Calculations on Mo substituting for Ta in GdTaO4 (space group P2/c) (12.5% Mo) with PBEsol+SOC (remark: doubtful) yield a total spin magnetic moment of the cell of 56.63 μB, a maximum local spin moment of 6.749 μB and a maximum absolute m_orb over all atomic sites of 0.046 μB.

Calculations on Bi substituting for S (next to 6 Mg) in Mg6CdZnS8 (space group P4/mmm) (1 in 16) with HSE06 (remark: doubtful) yield a total spin magnetic moment of the cell of 1 μB and a maximum local spin moment of 0.339 μB.